Computed values

LuInI6 in C2 by PET-MAD-S 1.6+D3(BJ) (machine-learned potential) => E_form -1.4 eV/atom